Calculations on SnTiBa2O6 (space group No. 123) with MACE-MPA-0 (machine-learned potential) yield an elastic constant C44 of 92.23 GPa.
Calculations on WNiF6 (space group No. 148) with GGA-PBE (remark: doubtful) yield an elastic constant C44 of 28.08 GPa, a Poisson's ratio (Hill average) of 0.325, a longitudinal speed of sound in a polycrystal of 3.747 km/s, a transverse speed of sound in a polycrystal of 1.908 km/s and an elastic Debye temperature of 273.7 K.
Calculations on HfWN2 (space group P-3m1) with PET-OMat-S (machine-learned potential) yield an elastic constant C44 of 214.3 GPa, a Poisson's ratio (Hill average) of 0.255, a longitudinal speed of sound in a polycrystal of 6.116 km/s, a transverse speed of sound in a polycrystal of 3.507 km/s and an elastic Debye temperature of 521.6 K.
Calculations on PdMn3N antiperovskite with GGA-PBE (remark: not the ground state) yield an elastic constant C44 of 75.08 GPa and a largest spin moment on one atom of 2.701 μB.
Calculations on Mo2V3N5 (space group No. 166) with PET-OMat-S (machine-learned potential) yield an elastic constant C44 of 142.2 GPa, a Poisson's ratio (Hill average) of 0.348, a longitudinal speed of sound in a polycrystal of 7.552 km/s, a transverse speed of sound in a polycrystal of 3.643 km/s and an elastic Debye temperature of 579.0 K.
Calculations on AlIn2NAs2 (space group No. 119) with PET-MAD-S 1.6 (machine-learned potential) yield an elastic constant C44 of 45.64 GPa, a Poisson's ratio (Hill average) of 0.300, a Vickers hardness (empirical estimate) of 5.511 GPa, a longitudinal speed of sound in a polycrystal of 4.893 km/s, a transverse speed of sound in a polycrystal of 2.614 km/s and an elastic Debye temperature of 311.2 K.
With PET-MAD-S 1.6 (machine-learned potential), we obtain for ordered InP0.5As0.5 (space group No. 156) an elastic constant C44 of 22.98 GPa, a Poisson's ratio (Hill average) of 0.301, a Vickers hardness (empirical estimate) of 4.184 GPa, a longitudinal speed of sound in a polycrystal of 4.349 km/s, a transverse speed of sound in a polycrystal of 2.319 km/s and an elastic Debye temperature of 257.0 K.
Calculations on W3CrCN3 (space group No. 156) with PET-OMat-S (machine-learned potential) yield an elastic constant C44 of 122.4 GPa, a Poisson's ratio (Hill average) of 0.284, a longitudinal speed of sound in a polycrystal of 6.436 km/s, a transverse speed of sound in a polycrystal of 3.538 km/s and an elastic Debye temperature of 546.6 K.
Calculations on Co2P (space group No. 225) with GGA-PBEsol yield an elastic constant C44 of 96.52 GPa, a Poisson's ratio (Hill average) of 0.291, a longitudinal speed of sound in a polycrystal of 7.391 km/s, a transverse speed of sound in a polycrystal of 4.011 km/s and an elastic Debye temperature of 598.6 K.
Calculations on P3Se2S (space group No. 164) with PET-MAD-S 1.6 (machine-learned potential) yield an elastic constant C44 of 28.38 GPa, a Poisson's ratio (Hill average) of 0.379, a longitudinal speed of sound in a polycrystal of 5.142 km/s, a transverse speed of sound in a polycrystal of 2.273 km/s and an elastic Debye temperature of 291.4 K.
With MACE-MPA-0 (machine-learned potential), we obtain for Au2YBaO5 (space group No. 123) an elastic constant C44 of 10.61 GPa, a Poisson's ratio (Hill average) of 0.371, a longitudinal speed of sound in a polycrystal of 3.904 km/s, a transverse speed of sound in a polycrystal of 1.768 km/s and an elastic Debye temperature of 238.3 K.
With MACE-MPA-0 (machine-learned potential), we obtain for Ni3RuGeSi3 (space group No. 146) an elastic constant C44 of 69.27 GPa, a Poisson's ratio (Hill average) of 0.336, a longitudinal speed of sound in a polycrystal of 6.016 km/s, a transverse speed of sound in a polycrystal of 2.992 km/s and an elastic Debye temperature of 435.4 K.